Calculated properties

transition-state theory on RPBE with r2SCAN+rVV10's prefactor gives an isolated Ir adatom at an Mg-alloyed A-type step edge on Ir(111) (Mg in alternate edge sites) (remark: the same calculation in r2SCAN+rVV10 missed its lab check on barriers; the adatom is metastable, as it's lower once it enters or rearranges the surface; the added element's arrangement is assumed) a rate per path of descending the step by a hop (25 °C) of 0.00017 s⁻¹, a rate per path of descending the step by a hop (100 °C) of 0.30 s⁻¹, a rate per path of descending the step by a hop (250 °C) of 1500 s⁻¹ and a rate per path of descending the step by a hop (400 °C) of 170000 s⁻¹.
transition-state theory on r2SCAN+rVV10 with PBEsol's prefactor gives Cu/Cu(111), single adatom at a B-type step with alternating Cu and Co edge atoms (remark: this method missed its lab check on barriers; the added element's arrangement is assumed) a rate per path of descending the step by a hop (25 °C) of 20000 s⁻¹, a rate per path of descending the step by a hop (100 °C) of 800000 s⁻¹, a rate per path of descending the step by a hop (250 °C) of 5.5e+07 s⁻¹ and a rate per path of descending the step by a hop (400 °C) of 5.7e+08 s⁻¹.
transition-state theory on RPBE with PBEsol's prefactor gives a single Rh adatom at a B step (with a triangular microfacet), with Ru in every second site of its edge, of Rh(111) (remark: the same calculation in r2SCAN+rVV10 missed its lab check on barriers; the added element's arrangement is assumed) a rate per path of descending the step by a hop (25 °C) of 3e+08 s⁻¹, a rate per path of descending the step by a hop (100 °C) of 1.7e+09 s⁻¹, a rate per path of descending the step by a hop (250 °C) of 1.2e+10 s⁻¹ and a rate per path of descending the step by a hop (400 °C) of 3.6e+10 s⁻¹.